Calculated properties

Compound  Symmetry  System  Theory  Remark  Result
In-Ga-Zn oxide (amorphous, 2:1:2 metal atomic ratio)  -  O atom (bonded to 1 In and 2 Ga; 3.24 Å from the defect) at an O vacancy (charge +2; the missing O was bonded to 2 In, 1 Ga and 1 Zn; nearest metals Ga at 1.6 Å, Zn at 1.9 Å, In at 2.5 Å, In at 2.7 Å and In at 3.3 Å)  r2SCAN  not checked against measurements; a learned potential made the glass; includes a lasting rearrangement of the glass; without the cell's charged background, about 0.2 eV higher per unit of positive charge; with the core hole its sign may differ  initial-state O 1s core-level binding energy shift relative to the O average in the defect-free film 0.31 eV; O 1s binding energy shift without final-state effects, relative to the same atom in the absence of the defect 0.07 eV
Na2Si2O5 in non-crystalline form  -  reaction Na-O + NH3 → Na-NH2 + H-O of one molecule with one Na-O bond, at one typical 2.24 Å bond of the attacked NaO5 unit, leaving-group O attached to 1 Si and 3 Na, its other bonds at 86°, 116° and 120° to this one  rev-vdW-DF2 on r2SCAN+rVV10 geometries  barely checked against measurements; a learned potential made the glass; other bonds change too; probably about 0.2 eV too low, to judge by coupled cluster on molecules; the search is unsure in glasses with a metal; the attacked bond doesn't fully break; includes a lasting rearrangement of the glass; a higher saddle may lie on the way  transition state energy E_TS (referenced to the free gas and pristine glass) 1.90 eV
reaction Ir(MeCp)(chd)* → Ir(cyclo[CH2CHCHCHCHCH])(MeCp)* + H* on Ir(211) precovered with 7.7 O per nm²  -  1.82 nm² cell, chd: 1,3-cyclohexadiene  RPBE//rev-vdW-DF2  the barrier may be far too high, as the path may not begin at the reactant's lowest pose  apparent activation barrier, referenced to the gas-phase reactant 3.43 eV
aqueous cleavage of the Si-O bond of Si(OH)2-O in the ring Si(OH)2O(SiH2O)3 (a cluster model of SiO2) by HF with HCl  -  3 additional explicit water molecules, 1 M preassociated etchant, associative pathway  PBE0-D3(BJ)/SMD//B3LYP-D4  this method missed its lab check  ΔG_PC relative to isolated reactants (T = 25 °C) 4.6 kJ/mol
gas-phase ion-pair formation e⁻ + YCl2(NMe2) → YCl2⁻ + NMe2⁺ (rearranged) + e⁻  -  -  PBE0-D3(BJ)//ωB97X-D3(BJ)  not checked against measurements  thermodynamic threshold energy at 0 K 8.20 eV
single In adatom on the Ag(111) surface  -  -  RPBE  the same calculation in r2SCAN+rVV10 missed its lab check on barriers  surface migration energy by the hopping mechanism, easiest direction 0.020 eV
protolytic elimination of HCl from NbCl5 + CH3SH to form Nb(CH3S)Cl4 in the gas phase  -  -  CCSD(T)//ωB97X-D3(BJ)  the same calculation in ωB97M-V missed its lab check on activation energies; its basis overbinds saddles with such heavy atoms, so the barrier is probably too low  Δ‡H at 298 K (singlet PES, referenced to separated reactants) 13.0 kJ/mol
monolayer H-terminated Ge(111) (one H per top Ge atom) after adsorbing 3.2 HCl molecules per nm²  -  1.25 nm² surface cell  r2SCAN+rVV10  a rebuilt layer, which a real surface needn't reach  q_H from Bader charge analysis, averaged over added H with 1 Ge in the first coordination shell -0.29 e; d(H-Ge), mean for added H bonded to 1 Ge 1.529 Å
InSb  F-43m  O on Sb's site at the intrinsic stacking fault on (111), charge +1, relative to its site in the bulk on the polar fault's lower-energy side  r2SCAN (VASP)  not checked against measurements; the reference site may not be converged; uncertain by about 0.005 eV from the potential step across the fault  site energy at 0.5 Å from the fault center toward the anion face (hexagonal stacking) -0.052 eV; relative energy of the site with local hexagonal stacking 3.3 Å from the fault midplane on the cation-face side -0.036 eV; site energy at 4.3 Å from the fault center toward the anion face (cubic stacking) 0.014 eV; relative energy of the site with local cubic stacking 7.1 Å from the fault midplane on the cation-face side 0.016 eV
amorphous In-Ga-Zn oxide (In:Ga:Zn = 3:1:1)  -  In atom (bonded to 6 O; 2.70 Å from the defect) at an O vacancy with one H 2.2 Å away (charge -1; as H on metal; the missing O was bonded to 4 In; the metals nearest to the vacant site are In at 1.8 Å, In at 2.0 Å, In at 2.4 Å, In at 2.6 Å and In at 3.7 Å)  LAK on r2SCAN geometries  such values missed their lab check, which had only other elements; a learned potential made the glass; it may ionize in a larger cell; metals trap two of the electrons, and in HSE06 such forms are almost never as stable as charge +1  ¹¹⁵In quadrupolar coupling constant C_Q 187 MHz
Ta2AlC  P6_3/mmc, #194  substitutional Mn on the Ta site  optB86b-vdW on r2SCAN geometries  not checked against measurements  dissolution energy of Mn with elemental bulk Mn and Ta as reference states 1.42 eV
amorphous In-Zn oxide (In:Zn = 1:2)  -  O atom (bonded to 2 In and 2 Zn; 3.66 Å from the defect) at an O vacancy with one H 2.9 Å away (charge -1; as H on metal; the missing O was bonded to 1 In and 3 Zn; the metals nearest to the vacant site are Zn at 1.5 Å, Zn at 1.6 Å, Zn at 1.9 Å, In at 2.7 Å and In at 2.9 Å)  r2SCAN  such values missed their lab check; a learned potential made the glass; metals trap two of the electrons, and in HSE06 such forms are almost never as stable as charge +1  ¹⁷O QCC (C_Q) 2.53 MHz; EFG asymmetry parameter η 0.71